At the RPBE ΔSCF on r2SCAN+rVV10 geometries level, a surface Ru atom (bonded to O and 9 Ru, and to B of the adsorbate; 1.1 Å below the adsorbate-free surface's top heavy atom) beside intact adsorbed BH3 on Ru(0001), with a quarter layer of O in hcp hollows (2×2) (coverage 0.99 per nm²) (remark: its lab check passed, but had no case like this; at best metastable, as a reacted form is lower) shows a Ru 3d5/2 BE (vs. E_F, one-point calibration to experiment) of 279.95 eV and a Ru 3d5/2 chemical shift referenced to the substrate's own Ru 3d5/2 line of -0.05 eV.